First-principles data

crystal & symmetry & case & theory & remark & result \\
\hline
non-crystalline ZrF₄ & - & ligand transfer F* + Si(CH3)4 → CH3* + SiF(CH3)3, which hands CH3 to a top Zr atom (originally bonded to 6 F), 1.39 nm² cell & ωB97M-V//r²SCAN+rVV10 & not checked against measurements; one site of one small amorphous model & adsorption energy before reaction (negative if bound) -0.50 eV; reaction energy (from the separated reactants to the separated products) 0.78 eV; reaction energy (from the separated reactants to the adsorbed products, before desorption) -0.20 eV; desorption energy of the gaseous product 0.98 eV \\
H₂O(a) → OH(a) + H(a) on the Mo(321) surface with a preadsorbed chlorine density of 7.2 atoms/nm² & - & 1.11 nm² cell & RPBE//rev-vdW-DF2 & - & activation barrier from the adsorbed reactant 0.40 eV; reverse activation barrier from the separately adsorbed products 1.51 eV; energy of the transition state less that on the clean surface, both relative to the gas 0.25 eV \\
ordered Hf₀.₅Zr₀.₅O₂ & #7 & Y–N complex (Y_Hf–N_O), polar orthorhombic phase, Hf and Zr in alternate (001) planes, charge +3, at a 3-fold site of O, C1 symmetry, local vibrational mode: the 2nd highest of 2, mainly a stretch of O-N & r2SCAN & its lab check passed, but had no case like this & isotope shift of the harmonic wavenumber (¹⁵N in place of ¹⁴N at the defect's N) -20.1 cm-1; isotope shift of the harmonic wavenumber (¹⁸O in place of ¹⁶O at an O 1.36 Å from the defect's N) -15.8 cm-1 \\
tetragonal ruthenium(IV) oxide & #136 & F diffusing interstitially, at the highest saddle for diffusion along [001], F next to 2 Ru and 6 O & r2SCAN & run without spin, though r2SCAN would give the crystal moments & Bader charge of F -0.60 e; Bader volume of F 8.3 Å³ \\
(100) TiO₂/GeO₂ SL (anatase) & - & 3 and 1 cation planes in turn, stress-free, space group Pmma, the ideal anatase cell's axes & PBEsol on r²SCAN+rVV10 geometries & not checked against measurements & mean Born effective charge of O along a -2.88 e; mean Born effective charge of O along b -2.95 e; mean Born effective charge of O along c -2.61 e \\
β-Ga2O3 & C2/m & C on O's site next to Fe on Ga's site, in its lowest form at each charge & DD-r²SCAN & the pair may not be bound; the supercell may bias an open shell's anisotropy; not checked against measurements & slope of the formation energy with tensile biaxial strain in the (001) plane (charge 0) -287 meV/%; slope of the formation energy with tensile strain under uniaxial stress along [100] (charge 0) -128 meV/% \\
N-covered Rh(111) at a coverage of 8.0 N atoms/nm², starting from the clean surface & - & removal of one surface atom as Rh(g), 0.75 nm² cell & rev-vdW-DF2//r²SCAN+rVV10 & not checked against measurements; an upper bound; r2SCAN+rVV10's magnetism here may be an artefact & removal energy (at the easiest site found, with any ligands taken from the surface) 7.16 eV \\
Y on B's site in free-standing monolayer h-BN & - & - & r²SCAN+rVV10 & the electrons may not be bound; the conduction band edge is a weakly bound state; such values missed their lab check & transition level below conduction band (0/-1) 1.00 eV \\
diamond cubic Si & Fd-3m & Au on Si's site next to interstitial Mn, net spin 3 μB at charge +1 and 4 μB at charge 0 & r2SCAN & may be a broken-symmetry spin state & mass-weighted displacement ΔQ between the charge states (+1/0) 1.41 amu^½ Å; largest displacement of an atom between the charge states (+1/0) 0.07 Å \\
α-cristobalite SiO2(101) with 4.9 single silanols per nm² & - & reaction O-SbBr2* + H2O → O-SbBr(OH)* + HBr (co-reactant's ligand exchange; following O-H* + SbBr3 → O-SbBr2* + HBr; the grafted Sb is bonded to one O of the surface), 1.63 nm² cell & transition-state theory on rev-vdW-DF2//r²SCAN+rVV10 & r2SCAN+rVV10 missed its lab check on barriers; a barrierless path may exist; a lower path may exist; the products lie above the transition state & log10 of the rate of crossing the barrier in s⁻¹ (from the gas at 1 Torr, per free site, 100 °C) -0.9; log10 of the rate of crossing the barrier in s⁻¹ (from the gas at 1 Torr, per free site, 200 °C) -0.5; log10 of the rate of crossing the barrier in s⁻¹ (from the gas at 1 Torr, per free site, 300 °C) -0.3; log10 of the rate of crossing the barrier in s⁻¹ (from the gas at 1 Torr, per free site, 400 °C) -0.1; log10 of the rate constant of crossing the barrier in s⁻¹ (from the adsorbed state, 100 °C) 2.2; log10 of the rate constant of crossing the barrier in s⁻¹ (from the adsorbed state, 200 °C) 4.2 \\
a shorted capacitor of polar (Pca21) Hf0.5Zr0.5O2 (001) between Mo(110) electrodes & - & 8 cation planes thick, ordered alloy, bcc Mo strained to fit the film, abrupt single-domain model, polarization counted from cubic fluorite, with Nb in place of the metal of the electrode's first plane at its top interface, polarized away from the top interface & PBEsol with a finer k-mesh on r²SCAN+rVV10 geometries & the same calculation in HSE06 missed its lab check & electron barrier (interface that the polarization points away from) 0.84 eV; electron barrier (interface that the polarization points toward) 1.40 eV; hole barrier (interface that the polarization points away from) 3.20 eV; hole barrier (interface that the polarization points toward) 2.64 eV \\
P6_3mc ZnO with a substitutional Ce_Zn concentration of 8.8×10²⁰ cm⁻³ (2.08% of Zn sites) & - & periodic array of neutral dopants, at the undoped r2SCAN lattice, site symmetry m, no spin-orbit coupling & r2SCAN & the same calculation in HSE06 missed its lab check; another form is close in energy, and other methods may prefer it; the relaxation didn't fully converge & rise of the absorption edge (undoped host with as many electrons in rigid bands) 1.176 eV; optical effective mass (undoped host with as many electrons in rigid bands) 0.437 m_e; unscreened plasma energy (undoped host with as many electrons in rigid bands) 1.67 eV \\
SiO₂ on pseudomorphic Si₀.₇₅Ge₀.₂₅(110) with the in-plane lattice constant of Si & - & Si dangling bond (backed by three Si, a centre of the Pb family) near the interface, 0.9 Å into the Si0.75Ge0.25 from interface 1, total charge 0, reaction: Si-H + HF → Si-F + H2 & HISS & one path at one site in one model; not checked against measurements & energy of the initial state relative to the neutral passivated site alone and HF in the gas -0.12 eV; energy of the transition state relative to the neutral passivated site alone and HF in the gas 1.71 eV; energy of the final state relative to the neutral passivated site alone and HF in the gas -0.72 eV; reaction energy from separated reactants to separated products -0.80 eV \\
polar Pca2₁ Hf₀.₅Zr₀.₅O₂ with anion-site N at 3.12% and charge-compensating O vacancies at 1.56% of the O sites & - & clamped to the polar phase's (111) plane at -2% biaxial strain, in its own lowest orientation, one quasi-random Hf16Zr16O61N2 cell & r²SCAN+rVV10 & not checked against measurements & energy relative to the polar Pca21 film -0.1 meV per formula unit \\
the intermediate in the aqueous cleavage of the Si-H bond of Si(SiH3)3-H (a cluster model of silicon) by OH⁻ & - & 6 further explicit waters, etchant at 1 mol/L, associative path; at this point: adduct & B3LYP-D4/C-PCM & - & Si-H distance (bond to the leaving group) 1.491 Å; Si-O distance (new bond) 1.771 Å; angle between the new bond and the bond to the leaving group 98 degrees \\
wurtzite AlN co-doped with Ca (8.33% of cation sites) and Ti (8.33% of cation sites) & - & (0001) film at -3% biaxial strain, one quasi-random Al40Ca4Ti4N48 cell, uniform polarization reversal through the layered hexagonal structure & PBEsol & not checked against measurements & switching barrier 566.7 meV per formula unit; energy of the reversed state relative to the start, with the dopants left in place 12.1 meV per formula unit; spontaneous polarization (half the charge switched along c) 141.1 μC/cm² \\
trigonal tantalum hemicarbide & #164 & Sb on the Ta site, rich limits set by the pure elements or spontaneous vacancies, ignoring other compounds & PBEsol on r²SCAN geometries & not checked against measurements & solution energy (Ta-rich, Sb from bulk Sb) 3.76 eV; solution energy (C-rich, Sb from bulk Sb) 2.76 eV \\
gas-phase dissociative electron attachment e⁻ + Zr(NMe2)3(OSiH3) → Zr(NMe2)2(OSiH3) + NMe2⁻ & - & - & ωB97M-V//ωB97X-D3(BJ) & not checked against measurements & thermochemical threshold energy at 0 K 3.33 eV \\
reaction Al(C₂H₅)₃* → Al(C₂H₅)₂* + C₂H₅* on Al/Co-terminated CoAl(110) precovered with 2.2 CH₂CHCH₂ per nm² & - & 0.91 nm² cell & optB88-vdW//rev-vdW-DF2 & the same calculation in rev-vdW-DF2 missed its lab check on clean surfaces' barriers; an adsorbed state may be short-lived; no saddle, as the path falls straight to the products & energy of the proposed path's top above the adsorbed reactant 0.21 eV \\
Al substituting for Hf at the (110) twin boundary in monoclinic HfO2 & - & substituting on the most open Hf site, charge -1, one solute atom per 1.15 nm² & r2SCAN & not checked against measurements; no finite-size charge correction & segregation energy from a substitutional site in bulk HfO2 (negative if bound) -0.43 eV \\
partially F-terminated AlN(0001) (three F to every four top Al atoms) & - & C atom (bonded to 3 H and C) of intact adsorbed EtOH, coverage 1.00 per nm² & r²SCAN ΔSCF on r²SCAN+rVV10 geometries & not checked against measurements; the slab has an unscreened polarization field; a bond of the surface opens & core-level C 1s binding-energy shift (relative to C bonded to 3 H and C in gaseous EtOH) -0.02 eV; initial-state part of the C 1s shift (relative to C bonded to 3 H and C in gaseous EtOH) 0.93 eV; final-state (screening) part of the C 1s shift (relative to C bonded to 3 H and C in gaseous EtOH) -0.95 eV \\
cubic copper & #225 & Ge-O pair (Ge on Cu's site and interstitial O), 108-site supercell, 3.23 Å apart, sharing 3 host neighbours, O beside 6 Cu & r2SCAN & - & shortest O-Cu distance 1.96 Å \\
product complex of the gas-phase abstraction Rh(MeCp)(chd) + O → Rh(cyclo[C(CH2)CHCHCHCH])(chd) + OH & - & triplet; chd: 1,3-cyclohexadiene & ωB97X-D3(BJ) & - & entropy at 298 K and 1 bar relative to the separated reactants -118.6 J/(mol K); Rh-O distance (additional bond between the two reactants) 1.94 Å; Rh-O Mayer bond order (additional bond between the two reactants) 0.85; total Hirshfeld charge on the first reactant's atoms 0.41 e; net spin population on the first reactant's atoms 1.85 \\
2H-tungsten diselenide & #194 & Ti on the W site, net spin 1 μB at charge -1 and 0 μB at charge -2 & HISS & an unsure charge correction & mass-weighted displacement ΔQ between the charge states (-1/-2) 1.45 amu^½ Å; largest displacement of an atom between the charge states (-1/-2) 0.06 Å \\